Computed values

OH-terminated α-cristobalite SiO2(101) with 4.9 single Si-OH groups per nm², band of the bend of OH bonded to Si (the higher in wavenumber of 2 such; one mode per cell) at the reacting site before the step O-Hf(C5H5)2Cl* + H2O → O-Hf(C5H5)2(OH)* + HCl (earlier: HfCp2Cl2 binds at O-H and loses Cl as HCl), cell area 1.6 nm² by PBEsol (remark: not checked against measurements) → IR intensity per cell with the field normal to the surface 10 km/mol
amorphous Si3N4 surface carrying 4.3 × 10¹⁴ NH2/cm² and 4.3 × 10¹⁴ NH/cm², band of the antisymmetric N-H stretch of hydrogen-bonded NH2 bonded to Si (one mode per cell) at the reacting site before the step N-H* + HfCl4 → N-HfCl3* + HCl, cell area 1.2 nm² by rev-vdW-DF2 (remark: not checked against measurements; one small patch, and a learned potential made the glass) → IR intensity per cell with the field normal to the surface 0.9 km/mol